Computed values

| Crystal | Symmetry | Method | Remark | Formation energy [eV per atom] |
|---|---|---|---|---|
| ordered In₀.₇₅Ga₀.₂₅Te₀.₅Se₀.₅ | Cm | LDA | - | -0.35 |
| CoNiB₂ | Amm2 | PBE | doubtful: it includes the strain energy of another functional's geometry | -0.30 |
| NiAs-type platinum monobismuthide | - | PBEsol | - | -0.26 |
| La₄BiSb | I4mm | SevenNet-0 (machine-learned potential) | - | -0.83 |
| Al3InP2AsSb | Pm | PET-OMat-S+D3(BJ) (machine-learned potential) | - | -0.28 |
| ordered Sn₀.₂₅Ge₀.₅Si₀.₂₅O₂ | Pm | PBE | - | -1.77 |
| Li6Ta2NbO6 | P-31m | PBEsol | - | -1.75 |
| ordered MgSn₀.₅Si₀.₅N₂ | Pc | PBEsol | - | -0.81 |
| InGaSSe | R3m | PBE+D3(BJ) | - | -0.58 |
| ordered YSc₁.₅In₀.₅AlN₄ | Pm | PBEsol | - | -1.45 |
| GeSi₂N₄ | P2₁/m | SCAN | doubtful: it includes the strain energy of another functional's geometry | -0.93 |
| Sn₃Ge₄C | P-43m | LDA | - | 0.44 |
| Mg2Cd2Zn2S5O | Cm | SevenNet-l3i5 (machine-learned potential) | - | -1.03 |
| Hf₃TaNb₂N₆ | P3m1 | LDA | - | -1.76 |
| RhPt | P4/mmm | MACE-MPA-0 (machine-learned potential) | - | -0.02 |
| LiMoC₂ | R-3m | PET-OMAD-S (machine-learned potential) | - | 0.56 |